Calculated properties

Calculations on Ru on Ti's site in rutile TiO2 (P42/mnm) (net spin 1 μB at charge -1 and 0 μB at charge -2) with DD-r2SCAN + one-dimensional multiphonon theory with HSE06 coupling (remark: depends on the cell's size; other routes probably dominate; such values missed their lab check badly, and real capture can be far faster) yield a direct nonradiative multiphonon electron capture cross section at T = 300 K, initial charge state -1 of 1.2e-18 cm². Calculations on cleavage through a sheet of Ti on Ir sites in the (111) plane of iridium (Ir) (Fm3̄m, cubic) (Ti coverage 3.91 atoms nm⁻² or 1 per 4 primitive 1×1 cells, no net cell charge, cleavage through a 2.22 Å interlayer gap) with r2SCAN+rVV10 on r2SCAN geometries (remark: not checked against measurements) yield a change in unrelaxed cleavage energy per Ti atom with respect to the pristine crystal of 0.48 eV, a critical stress σc for rigid cleavage, estimated at the r²SCAN peak-stress opening of 45.5 GPa and an estimated change in peak cohesive stress (σ_max − σ_max,pure)/σ_max,pure at the r2SCAN peak-traction opening of 0.9 %. With harmonic transition-state theory on RPBE//rev-vdW-DF2, we obtain for the reaction Rh(MeCp)* + H* → Rh* + MeCpH* on Rh(211) (MeCpH: 1-methylcyclopentadiene) (remark: an adsorbate's ring lies on the surface, and has nearly left its metal; the saddle is only one stage's, and another may be higher; the barrier may be too low, as DFT didn't follow the whole path; DFT didn't follow the whole path) a log10 of the forward reaction rate per site in s⁻¹ at unit coverages and 200 °C of -6.1, a log10 of the forward reaction rate per site in s⁻¹ at unit coverages and 300 °C of -2.9 and a log10 of the forward reaction rate per site in s⁻¹ at unit coverages and 400 °C of -0.7. With hybrid DFT (HSE06), we obtain for the Mg–Mg complex (Mg_Al–Mg_Al) in aluminum nitride (AlN) (charge 0, spin 1, about Cs symmetry, nucleus: Al with 4 N at 1.89 to 1.90 Å, 5.76 Å from the atom with the most spin) (remark: the isotropic part lacks core polarization) an a_iso(²⁷Al) of 4.29 MHz and a ²⁷Al dipolar hyperfine coupling b (A∥ = a_iso + 2b) of 0.26 MHz. Calculations on hydrolytic cleavage of the Si-P linkage of SiF₃-PH₂ in water (cluster model of P-doped Si) (+3 explicit H2O, pure H2O, associative) with r2SCAN-D4/SMD//B3LYP-D4 (remark: this method missed its lab check) yield a Gibbs energy of activation at 25 °C taken as the largest increase from the reactants or any preceding minimum of 26.9 kJ mol⁻¹ and a log₁₀(k_TST/s⁻¹) per bond (pure H₂O, 25 °C) of 8.1. Calculations on the aqueous cleavage of the Si-C bond of Si(OH)3-CH3 (a cluster model of a low-k organosilicate) by acid hydrolysis with H3O⁺ (no further explicit waters, etchant at 1 mol/L, direct path with no adduct) with ωB97M-V/SMD//B3LYP-D4 (remark: this method missed its lab check; a structure keeps a stray imaginary mode; with so few waters the separated reactants lie too high, so the etchant seems too reactive) yield a complexation free energy at 25 °C (reactant complex minus separated reactants) of -5.7 kJ mol⁻¹. Calculations on the Te–Sn complex (Te_Si–Sn_Si) in silicon (Si) (overall spin moment 1 μB when the defect charge is +1, 0 μB when it is 0) with DFT (r2SCAN) (remark: depends on the cell's size; this method missed its lab check) yield a (+/0) thermodynamic transition level above the valence band edge of 0.69 eV and a donor ionization energy (+/0) of 0.09 eV. Calculations on the band of the skeletal bend at C bonded to O and Ru (mixed with the skeletal bend at Ru bonded to six C and O; the lower in wavenumber of 2 such; one mode per cell) at the reacting site after the step Ru(chd)(CO)3 → Ru(chd)(CO)2* + CO (chd = 1,3-cyclohexadiene) on (0001)-oriented α-Al₂O₃ with a hydroxylated surface (15.3 bridging OH sites/nm²) (1.4 nm² surface cell) with DFT-PBEsol (remark: such values missed their lab check in r2SCAN+rVV10; the product may have lower forms; less sure, as it couples to atoms that were held) yield a harmonic frequency of 428 cm-1. Calculations on a Ga vacancy near the In₀.₅Ga₀.₅As(110)/Al₂O₃ interface (interface 1 (Al₂O₃ on the upper (110) face of In₀.₅Ga₀.₅As), 5.0 Å into In₀.₅Ga₀.₅As, bonded to 4 As) with hybrid DFT (HSE06) (remark: one site in one model; a metastable level; not converged with the cell's size; this method missed its lab check; includes rebonding) yield a trap energy ET − Ev in In₀.₅Ga₀.₅As band-edge reference, vertical transition -2 → -1 of -0.02 eV, a Franck-Condon relaxation energy in charge state -1 after the vertical transition from -2 of 0.19 eV and an offset ΔQ of the potential energy minima in the configuration coordinate diagram, -1/-2 of 22.8 amu^½ Å. Calculations on a C atom (bonded to O and 2 C) of intact adsorbed phenol on clean RuAl(110) (adsorbed at a surface density of 1.00 × 10¹⁴ per cm²) with RPBE ΔSCF on r2SCAN+rVV10 geometries (remark: its lab check passed, but had no case like this) yield a binding energy of the C 1s photoemission line (zero at the Fermi level, calibrated using one measured line) of 285.74 eV. With HSE06 ΔSCF, we obtain for a Ga atom (bonded to 3 N at 1.90 Å; 2.1 Å from the defect's centre; 0.9 Å into the GaN from the interface at the Ga face (0001) of GaN) at an N vacancy with added H (charge +2; 1.4 Å into the GaN from the interface at the Ga face (0001) of GaN) in a stack of fully strained Al₀.₂₅Ga₀.₇₅N epilayer on GaN(0001) (remark: atoms' shifts narrowly missed their lab check; one small model of the interface; the alloy is an ordered stand-in; the passivant doesn't stay bonded at the defect) a ΔEB(Ga 2p) with respect to the mean EB inside the GaN without the defect of 1.47 eV. Calculations on the N–Zr complex (Nᵢ–Zr_Hf) in baddeleyite-type hafnium oxide (charge +2, spin 1/2, about C1 symmetry, nucleus: O with 1 N at 1.35 Å and 3 Hf at 2.21 to 2.43 Å, 1.35 Å from the atom with the most spin) with DD-PBE0 on HSE06 geometries yield a ¹⁷O isotropic hyperfine coupling constant of -16.0 MHz, an anisotropic ¹⁷O hyperfine coupling constant b (A∥ = a + 2b) of -26.5 MHz, a ¹⁷O quadrupole coupling constant of -11.4 MHz and an integrated spin magnetization in the atom's Voronoi volume of 0.139 electrons. Calculations on O₃ on GaN(0001) whose topmost Ga atoms carry H at 75% occupancy (coverage 0.95 per nm², reacted: split into O2H (with H from the surface, on Ga) and OH (with H from the surface, on Ga), 1 O-O bond opened) with rev-vdW-DF2//r2SCAN+rVV10 (remark: not checked against measurements; the slab has an unscreened polarization field; other products may be lower) yield an adsorption energy with surface reaction, referenced to the gas-phase molecule (exothermic negative) of -6.54 eV. With LAK ΔSCF on r2SCAN geometries, we obtain for an O atom (bonded to 3 Hf at 2.03 to 2.29 Å; 3.3 Å from the defect's centre; 4.4 Å into the amorphous HfO2 from the electrode's outer plane) at interstitial O (1.8 Å into the amorphous HfO2 from the electrode's outer plane) in a stack of metal-insulator-metal stack (amorphous HfO₂, Ti₃AlC(001) electrodes) (remark: atoms' shifts narrowly missed their lab check; one small model of the interface; the stack's own moments are left out; the oxide's binding energies are probably too high) an O 1s CEBE (zero at EF, scale calibrated to one measured line) of 531.68 eV. Calculations on the band of the torsion of OH bonded to Si (mixed with the symmetric N-C stretch of CH3 bonded to N; the higher in wavenumber of 2 such; one mode per cell) at the reacting site after the step O-H* + SiMe2(NMe2)2 → O-SiMe(NMe2)2* + CH4 on amorphous SiO2 with 4.1 OH per nm² (1.5 nm² cell) with r2SCAN+rVV10 (remark: one small patch, and a learned potential made the glass; the product may have lower forms) yield a weight of the assigned motion in the band of 51 %. With r2SCAN ΔSCF on r2SCAN+rVV10 geometries, we obtain for an Al atom (in C2H6Al; bonded to 2 C, and to 4 W of the surface) of the adsorbed product of the step AlHMe2 → AlMe2* + H* on bare W(110) surface (adsorbed at a surface density of 0.88 × 10¹⁴ per cm²) (remark: not checked against measurements; the product may have lower forms) a core-level Al 2p3/2 binding-energy shift (relative to Al bonded to H and 2 C in gaseous AlHMe2, after adding the adsorbate-free surface's work function) of -2.65 eV, an initial-state part of the Al 2p3/2 shift (relative to Al bonded to H and 2 C in gaseous AlHMe2, after adding the adsorbate-free surface's work function) of 0.75 eV and a final-state (screening) part of the Al 2p3/2 shift (relative to Al bonded to H and 2 C in gaseous AlHMe2, after adding the adsorbate-free surface's work function) of -3.40 eV. Calculations on an O atom (bonded to 4 Zn at 1.90 to 2.03 Å) in non-crystalline Ga-Zn oxide of metal composition Ga:Zn = 1:5 (defect-free quenched configuration #4) with DFT (r2SCAN) (remark: such values missed their lab check; a learned potential made the glass) yield a NQCC C_Q for ¹⁷O of 2.34 MHz and an EFG asymmetry parameter η of 0.38. Calculations on an I atom (bonded to H, and to Ti of the surface) of intact adsorbed HI on clean TiN(100) (adsorbed at a surface density of 0.86 × 10¹⁴ per cm²) with r2SCAN ΔSCF on r2SCAN+rVV10 geometries (remark: its lab check passed, but had no case like this; at best metastable, as a reacted form is lower) yield a binding energy of the I 3d5/2 photoemission line (zero at the Fermi level, calibrated using one measured line) of 621.33 eV. Calculations on Al(C2H5)3Cl adsorbed on Al-terminated Ni2Al3(10-11) with rev-vdW-DF2 (remark: this method missed its lab check) yield an E_form using solid Al and CH₄, HCl and H₂ gases as references of 1.10 eV. With PBEsol on r2SCAN geometries, we obtain for an excess P atom in non-crystalline Ta₅₀N₃₂O₁₈ (relaxed from the largest voids, site-averaged) (remark: not checked against measurements; a learned potential made the glass; the glass settled further at some sites) a solution energy with bulk phosphorus as the reference state of -1.01 eV. With DFT-PBEsol, we obtain for the band of the Zr-O stretch of O bonded to Hf and Zr (mixed with the antisymmetric Zr-O stretch of O bonded to Hf and three Zr; one mode per cell) at the reacting site after the step O-HfCl3* + H2O → O-HfCl2(OH)* + HCl (earlier: HfCl4 binds at O-H and loses Cl as HCl) on hydroxylated (1̄11)-oriented monoclinic ZrO₂ surface with 4.5 × 10¹⁴ bridging OH/cm² (1.3 nm² surface cell) (remark: the product may have lower forms) an average length of the bonds undergoing the stretching vibration of 1.987 Å. Calculations on polar orthorhombic (Pca21) ZrO2 with Y on 6.25% of the cation sites and W on 3.12% of the cation sites (stress-free, one quasi-random Zr29Y2WO64 cell, uniform polarization reversal with the polar and spacer layers swapping roles) with r2SCAN+rVV10 yield a saddle-point volume per cation site of 34.25 Å^3 and a computed band gap (at the transition state) of 3.15 eV. Calculations on a C atom (in C6H5S; bonded to H and 2 C, and to Mo of the surface; C-C 1.43 to 1.46 Å, C-surface Mo 2.23 Å; one of 2 alike) of reacted PhSH (split into C6H5S (on Mo) and H (on Mo)) on bare Mo(110) surface (adsorbed at a surface density of 0.89 × 10¹⁴ per cm²) with PBEsol ΔSCF on r2SCAN+rVV10 geometries (remark: not checked against measurements; other products may be lower) yield a core-level C 1s binding-energy shift (relative to C bonded to H and 2 C in gaseous PhSH, C-C 1.39 Å, the higher in binding energy of 2 such, after adding the adsorbate-free surface's work function) of -1.56 eV. Calculations on the gas-phase dissociative electron attachment e⁻ + BCl2(StBu) → BCl(StBu)⁻ + Cl with CCSD(T)//ωB97X-D3(BJ) (remark: not checked against measurements) yield a 0 K thermochemical limit for the reaction of 3.77 eV.